Simulation summary

[LAK on r2SCAN geometries] amorphous phase of InGaZnO4 (270 K/ps quench), Zn atom (bonded to 4 O; to 5 O without the defect; 3.91 Å from the defect) at an O vacancy (charge 0; the missing O was bonded to 2 In and 1 Ga; nearest metals Ga at 1.6 Å, In at 1.7 Å, In at 2.5 Å, In at 3.5 Å and In at 3.5 Å) (remark: such values missed their lab check; a learned potential made the glass): zinc-67 quadrupolar coupling C_Q = 28.1 MHz
[RPBE] Ga2O3 (gallium oxide) (space group C2/m, no. 12), β-gallia structure, lattice parameters b < c < a, monoclinic angle 104°, uniaxially strained normal to the (001) plane, laterally clamped (remark: not checked against measurements; in r2SCAN an instability sets in before the peak): theoretical strength in uniaxial strain, taken at the first true-stress peak = 21.1 GPa, engineering strain corresponding to the ideal tensile strength = 9.8 %
[ωB97M-V//ωB97X-D3(BJ)] gas-phase dissociation RuCpCl(CO)2 → RuCpCl(CO) + CO (remark: not checked against measurements): BDE(0 K) = 1.45 eV
[CCSD(T)//ωB97X-D3(BJ)] gas-phase dissociative electron attachment e⁻ + GaMeBr2 → GaBr2 + CH3⁻ (remark: not checked against measurements): E_th (thermochemical, 0 K) = 3.10 eV